DFT (PBEsol) predicts that ordered Sn0.5Si0.5Pb [R3m] (remark: doubtful: the cell and its end members may not have kept one structure) has an energy of mixing from SnSi3 and SnPb3 in the R3m structure of 139.4 meV/atom.